Compound, System, Theory, Remark, Result
α-cristobalite SiO2(101) with a single-silanol density of 4.9 nm⁻², "reaction Zr-O-H* + Zr(NMe2)4 → Zr-O-Zr(NMe2)3* + HNMe2 (next cycle's ligand exchange; following O-H* + ZrCl4 → O-ZrCl3* + HCl and then O-ZrCl3* + H2O → O-ZrCl2(OH)* + HCl and then O-ZrCl2(OH)* + H2O → O-ZrCl(OH)2* + HCl and then O-ZrCl(OH)2* + H2O → O-Zr(OH)3* + HCl; the grafted Zr is bonded to one O and one OH of the surface), lateral cell size 1.63 nm²", HSE06-D3(BJ)//r2SCAN+rVV10, not checked against measurements, reactant Ead (negative for exothermic adsorption) -2.00 eV; E(separated products) − E(separated reactants) -1.53 eV; energy of the separated products relative to the separated reactants for the best site identified -1.78 eV; relative energy of the adsorbed product state before desorption (separated reactants = 0) -2.87 eV; E_des of the gas-phase product 1.34 eV
Ge(111) with one F bonded to every outermost Ge atom, "etch step (*Ge)3GeF + H2O(g) → (*Ge)3Ge(OH) + HF(g) (H2O replacing F), A = 1.25 nm² per surface cell", RPBE//r2SCAN+rVV10, not checked against measurements, "binding energy of the reactant on the surface before reaction (negative if bound) 0.02 eV; E_rxn, isolated reactants to isolated products 0.20 eV; reaction energy with products still adsorbed, relative to the separated reactants 0.24 eV; desorption energy of the volatile product -0.04 eV"
"GaN(10-10), with one NH2 on each top Ga and one H on each top N", "reaction N-H* + Ti(NMe2)4 → N-Ti(NMe2)3* + HNMe2 (first ligand exchange), 0.99 nm² cell", r2SCAN+rVV10, not checked against measurements, reactant Ead (negative for exothermic adsorption) -0.91 eV; E(separated products) − E(separated reactants) -0.52 eV; relative energy of the adsorbed product state before desorption (separated reactants = 0) -0.40 eV
hydrogen-terminated silicon (111) with one Si-H bond per top-layer atom, "etch step (*Si)SiI3 + HI(g) → *SiH + SiI4(g) (HI breaking the last Si-Si back bond; once the site has reacted with 2 HI), 1.15 nm² slab model", RPBE//r2SCAN+rVV10, not checked against measurements, initial-state adsorption energy Ead (negative for binding) 0.06 eV; overall reaction energy at the best site identified (reactants and products both separated) -2.16 eV
"fully H-terminated diamond(111) (1 ML, one H per top-layer C)", "etch step (*C)3CH + H(g) → (*C)2CH2 + *C• (H• breaking the C-C back bond), 0.88 nm² slab model", rev-vdW-DF2//r2SCAN+rVV10, not checked against measurements, initial-state adsorption energy Ead (negative for binding) -0.14 eV; product energy relative to the separated reactants 1.52 eV
clean (110) surface of InAs, "etch step *InF2 + F2(g) → *InF2-F + F (on 1 As and 1 In) (F2 splitting its F-F bond; once the site has reacted with 2 F2), A = 1.57 nm² per surface cell", r2SCAN+rVV10, not checked against measurements, binding energy of the reactant on the surface before reaction (negative if bound) -0.20 eV; reaction energy relative to the separated reactants -5.48 eV
"Si0.5Ge0.5(100)-(2×1), with one H on each dimer atom", "etch step (*Ge)(*Si)(*SiH)GeF + HF(g) → (*Ge)(*SiH)GeF2 + *SiH (HF breaking the Ge-Si back bond), at the Ge that starts bonded to F at 1.77, Si at 2.40, Si at 2.46 and Ge at 2.44 Å, whose 2.40 Å bond breaks, 1.22 nm² cell", HSE06-D3(BJ)//r2SCAN+rVV10, not checked against measurements; one random arrangement of the alloy, initial-state adsorption energy Ead (negative for binding) -0.49 eV; product energy relative to the separated reactants 0.08 eV
monolayer h-BN, "reaction ZnEt2 → ZnEt* + Et* (dissociative adsorption), 1.35 nm² cell", RPBE//r2SCAN+rVV10, not checked against measurements, reactant Ead (negative for exothermic adsorption) 0.34 eV; reaction energy ΔE (separated reactants → product) 1.99 eV
chlorinated α-Al2O3(0001) surface with 5.1 terminal Cl/nm² and 5.1 bridging OH/nm², "etch step *AlCl + HF(g) → *AlCl-F + H (on 1 O) (HF splitting its H-F bond), 1.37 nm² slab model", rev-vdW-DF2//r2SCAN+rVV10, not checked against measurements, "initial-state adsorption energy Ead (negative for binding) -0.46 eV; product energy relative to the separated reactants -0.41 eV; reaction energy of the same dissociation, from separated reactants to the lowest product found (bonding may differ from the equation) -0.66 eV"
(2×1)-O/W(110) with 1/2 ML of O at 3-fold sites, "reaction Ti(NMe2)4 → Ti(NMe2)3* + NMe2* (dissociative adsorption), lateral cell area of 1.13 nm²", r2SCAN+rVV10, not checked against measurements, "pre-reaction adsorption energy, negative when bound -1.98 eV; reaction energy from separated reactants to product -2.61 eV; E(product, best site found) − E(separated reactants) -3.30 eV"
"rutile SnO2(110), hydroxylated with 4.7 terminal OH/nm² and 4.7 bridging OH/nm²", "reaction OH* + H2O2 → OOH* + H2O (surface group's replacement), lateral cell area of 1.29 nm²", rev-vdW-DF2//r2SCAN+rVV10, not checked against measurements; sensitive to the slab's thickness, "pre-reaction adsorption energy, negative when bound -0.60 eV; energy of reaction between isolated reactants and isolated products 0.13 eV; ΔE_rxn from the separated reactants to the separated products, at the most favourable site found -0.21 eV; energy change from separated reactants to products still adsorbed on the surface -0.49 eV; desorption energy of the gas-phase product 0.62 eV"
MgF2(110) slab, "ligand transfer F* + Sn(acac)2 → acac* + SnF(acac), which hands acac to a top Mg atom (originally bonded to 5 F), A = 1.58 nm² per surface cell", ωB97M-V//r2SCAN+rVV10, not checked against measurements, "binding energy of the reactant on the surface before reaction (negative if bound) -1.43 eV; E_rxn, isolated reactants to isolated products -0.59 eV; reaction energy with products still adsorbed, relative to the separated reactants -1.02 eV; desorption energy of the volatile product 0.42 eV"
pristine Ir(111) surface, "reaction RuCp2 → Ru(C5H5)* + C5H5* (dissociative adsorption), lateral cell area of 1.02 nm²", rev-vdW-DF2//r2SCAN+rVV10, not checked against measurements, "pre-reaction adsorption energy, negative when bound -0.70 eV"
β-Si3N4(0001) slab capped with 6.0 NH2/nm² and 6.0 NH/nm², "etch step (*N)2(*NH)Si(CF3) + HF(g) → (*N)2SiF(CF3) + *NH2 (HF breaking the Si-N back bond (to *NH)), 1.50 nm² slab model", r2SCAN+rVV10, not checked against measurements, initial-state adsorption energy Ead (negative for binding) -0.81 eV
clean AlSb(110), "reaction H2O(g) → OH* + H* (dissociative adsorption; OH goes to the Al atom and H to the Sb atom) at two bonded surface atoms (bare Al and bare Sb), 1.61 nm² cell", ωB97M-V//r2SCAN+rVV10, not checked against measurements, "pre-reaction adsorption energy, negative when bound -1.23 eV; reaction energy from separated reactants to product -0.94 eV"
pristine Cu(100) surface, "reaction H2 → H* + H* (dissociative adsorption), lateral cell area of 1.01 nm²", rev-vdW-DF2//r2SCAN+rVV10, not checked against measurements, "pre-reaction adsorption energy, negative when bound 0.05 eV; reaction energy from separated reactants to product -0.31 eV"